Simulation summary

With r²SCAN+U, we obtain for UP2O7 [No. 1] an avg. Bader vol. (U) of 17.9 Å3, an avg. Bader vol. (P) of 2.8 Å3 and an avg. Bader vol. (O) of 18.4 Å3. With r2SCAN, we obtain for Ti4Ir5In [P4/mmm] an avg. Bader vol. (Ti) of 8.9 Å3, an avg. Bader vol. (Ir) of 20.8 Å3 and an avg. Bader vol. (In) of 14.3 Å3. With r²SCAN+rVV10, we obtain for monoclinic La$_{6}$InSb$_{2}$Te$_{3}$ [C2/m] an avg. Bader vol. (La) of 25.0 Å3, an avg. Bader vol. (In) of 44.0 Å3, an avg. Bader vol. (Sb) of 44.2 Å3 and an avg. Bader vol. (Te) of 43.9 Å3. With r2SCAN, we obtain for tetragonal SrMn$_{2}$P$_{4}$ [I4/mmm] an avg. Bader vol. (Sr) of 18.6 Å3, an avg. Bader vol. (Mn) of 12.8 Å3 and an avg. Bader vol. (P) of 20.4 Å3.